With PBEsol, we obtain for ZnAlSbS (space group No. 160) a formation enthalpy of -0.40 eV/atom.